Q: What does HISS give for a regular O atom (as a self-trapping site) near the interface of amorphous HfO2 on amorphous In3GaZn2O8 (interface 2, depth 5.3 Å into a-HfO2, 2 hafnium neighbors) (remark: one site in one model; shallow levels aren't counted; the carrier is trapped on other atoms nearby)?
A: The equilibrium trap charge state with EF at Ev of a-In3GaZn2O8 is 1 e and the most stable charge state when EF lies at the CBM of a-In3GaZn2O8 is 0.00 e.

Task: estimate the TASK result for an O vacancy with 2 of its neighboring O swapped for 2 N, near the a-Al2O3/a-In3GaZn2O8 interface (0.4 Å into the a-In3GaZn2O8 from interface 1) (remark: one site in one model; shallow levels aren't counted; includes a wider rearrangement of the stack).
Answer: equilibrium trap charge state with EF at Ev of a-In3GaZn2O8 4 e and most stable charge state when EF lies at the CBM of a-In3GaZn2O8 0.00 e